Formula & Symmetry & Case & Method & Remark & Result \\
\hline
Sn$_{3}$O$_{4}$(100) surface & P2$_{1}$/c & Sn-terminated, with O, O, Sn and O beneath & r2SCAN+rVV10 & - & outer atoms move out from slab middle (Sn) 0.01 Å \\
epsilon-Cu3Sb & Pmmn & Cu and Sb on each other's sites, charge: 0 & DFT-r2SCAN & - & energy to exchange two nearby atoms 0.85 eV \\
Bi$_{2}$SiO$_{5}$ & Cmc2$_{1}$ & - & DFT-r2SCAN & - & nearest neighbours (Si–O) 1.61 Å; nearest neighbours (Bi–O) 2.16 Å \\
SrSbS2F & P-1 & Li on Sr's site, site 2i at 0.23 0.48 0.11 & r2SCAN+rVV10 with HSE06 band edges & further charges may be stable & transition level above valence band (0/-1) 0.70 eV; transition level below conduction band (0/-1) 1.36 eV \\
Heusler Ni$_{2}$HfAl(111) surface & - & terminated by half a layer of Al, with Ni beneath & DFT-r2SCAN & - & work function 4.65 eV \\
HfAl4C4 & P-3m1 & Al and Hf on each other's sites, charge: 0 & DFT-r2SCAN & - & energy to exchange two nearby atoms 2.83 eV \\
ScIn(BO3)2 & R-3 & B vacancy & r2SCAN with HSE06 band edges & - & transition level above valence band (-2/-3) 3.19 eV; transition level below conduction band (-2/-3) 2.78 eV \\
GaRuF$_{6}$(10$\bar{1}$4) surface & R$\bar{3}$ & F-terminated, with F and GaRuF$_{2}$ beneath & DFT-r2SCAN & - & moment within spheres of topmost atoms (Ru) 1.62 μB \\
BiInS$_{3}$ & Pnma & point defect Sn$_\text{In}$ & r2SCAN+rVV10 with HSE06 band edges & - & unpaired electrons (charge +1) 0.00; unpaired electrons (charge 0) 1; unpaired electrons (charge -1) 0.00 \\
MgCN$_{2}$ & R$\bar{3}$m & point defect S$_\text{N}$ & r2SCAN with HSE06 band edges & - & zero phonon line (hole capture at charge 0) 2.81 eV; relaxation energy (hole capture at charge 0) 1.88 eV; mean phonon energy (hole capture at charge 0) 77 meV; lower bound on the Huang Rhys factor (hole capture at charge 0) 24.4; classical barrier to nonradiative capture (hole capture at charge 0) 0.12 eV \\
Bi4SeS5 & C2/m & S vacancy, site 4i at 0.33 0 0.65 & DFT-HSE06 & further charges may be stable & transition level above valence band (+2/+1) 0.99 eV; transition level below conduction band (+2/+1) 0.00 eV; transition level above valence band (+1/0) 0.99 eV; transition level below conduction band (+1/0) 0.00 eV \\
trigonal Se & - & point defect Cl$_\text{Se}$ & r2SCAN+rVV10 with HSE06 band edges & - & unpaired electrons (charge +1) 0.00; unpaired electrons (charge 0) 1; unpaired electrons (charge -1) 0.00 \\